Calculated properties

At the SG4 level, intermetallic LaBi2 [Cmmm] shows a density of states N(E) averaged over approximately EF ± 0.2 eV of 0.527 states/eV per atom.
According to DFT-PBEsol, ZrNi4Sb (zirconium nickel antimonide) [F-43m] (-1.2% isotropic strain within the (001) plane) has a density of states N(E) averaged over approximately EF ± 0.2 eV of 0.639 states/eV per atom, a degree of spin polarisation around EF of -31.21 %, a maximum local spin moment of 0.250 μB, a strain energy of 2.173 meV atom⁻¹ and an average in-plane stress (σxx + σyy)/2 (tensile > 0) of -2.199 GPa.
According to DFT (LDA), intermetallic Pd6CuIn2 [C2/m] has a density of states N(E) averaged over approximately EF ± 0.2 eV of 0.395 states/eV per atom.
According to AM05, NaPbMnH6 (sodium lead manganese hydride) [F-43m] has a density of states N(E) averaged over approximately EF ± 0.2 eV of 0.373 states/eV per atom, a degree of spin polarisation around EF of -100 % and a maximum local spin moment of 1.572 μB.
At the hybrid DFT (HSE06) level, intermetallic MgTaRuPt [F-43m] shows a density of states N(E) averaged over approximately EF ± 0.2 eV of 0.615 states/eV per atom and a mean carrier speed at the Fermi energy of 4.530 10⁵ m/s.
At the BEEF-vdW level, Cu3InSe6 (copper indium selenide) [Cmmm] shows a density of states N(E) averaged over approximately EF ± 0.2 eV of 0.752 states/eV per atom.
At the WC level, HfZrTi2Mn2Ru2 [P-4m2] shows a density of states N(E) averaged over approximately EF ± 0.2 eV of 0.809 states/eV per atom and a maximum local spin moment of 0.410 μB.
At the DFT (r2SCAN) level, intermetallic Ir2AgCu3Al2 [R3m] (under biaxial strain of +2% in the (0001) plane, other dimensions fixed) shows a density of states N(E) averaged over approximately EF ± 0.2 eV of 0.408 states/eV per atom, a strain energy of 13.69 meV atom⁻¹ and an average in-plane stress (σxx + σyy)/2 (tensile > 0) of 8.079 GPa.
At the MS1 level, Ti4Si2CN [P-3m1] shows a density of states N(E) averaged over approximately EF ± 0.2 eV of 0.372 states/eV per atom.
At the DFT-PBEsol level, intermetallic VHg [P21/m] (remark: doubtful) shows a density of states N(E) averaged over approximately EF ± 0.2 eV of 1.038 states/eV per atom.
At the DFT (r2SCAN) level, intermetallic TiPdNiAl [P-6m2] shows a density of states N(E) averaged over approximately EF ± 0.2 eV of 0.681 states/eV per atom.
According to DFT-PBEsol, Rb3OsO4 (rubidium osmium oxide) [I4/mmm] (remark: doubtful: the average over energy may be far from the value at the Fermi level itself, and can even change the other way) has a density of states N(E) averaged over approximately EF ± 0.2 eV of 0.673 states/eV per atom.